DFT results

amorphous InGaZnO4 cooled from the melt at 270 K/ps, O atom (bonded to 3 In and 1 Ga; 2.59 Å from the defect) at an O vacancy (charge 0; the missing O was bonded to 2 In, 1 Ga and 1 Zn; nearest metals Zn at 1.8 Å, In at 1.9 Å, In at 2.7 Å, Ga at 3.3 Å and Ga at 3.5 Å)
functional: HSE06 on r2SCAN geometries
remark: such values missed their lab check; a learned potential made the glass; includes a lasting rearrangement of the glass
¹⁷O quadrupolar coupling constant C_Q: 2.82 MHz